DFT results

Crystal; Symmetry; Case; Theory; Remark; Result
Ga2InN2Sb; #44; -2% biaxial strain in the (001) plane; GGA-PBEsol; doubtful; energy relative to the unstrained cell 6.852 meV/atom
TaTiC2; #166; +2% uniaxial strain along [0001], other dimensions held; PET-OMat-S (machine-learned potential); -; "energy relative to the unstrained cell 6.021 meV/atom; uniaxial stress, positive in tension 9.019 GPa"
Na2ClBr; R-3m; +2% biaxial strain in the (10-10) plane; MACE-MPA-0+D3(BJ) (machine-learned potential); -; "energy relative to the unstrained cell 2.582 meV/atom; mean in-plane stress, positive in tension 0.847 GPa"
Ga4AlP5; R3m; +2.25% shear strain between [11-20] and [1-100]; PET-OMat-S+D3(BJ) (machine-learned potential); -; "energy relative to the unstrained cell 1.816 meV/atom; shear stress 1.242 GPa"